First-principles data

When the reaction Ti(NMe2)4 → Ti(NMe2)3* + NMe2* (dissociative adsorption) on bare Cu(100) (1.01 nm² cell) is calculated with r2SCAN+rVV10 (remark: crowded by its periodic images), the transition-state interatomic distance of the Ti–N bond broken in the reaction is 2.69 Å and the lower limit of the transition-state imaginary frequency is 93 cm^-1.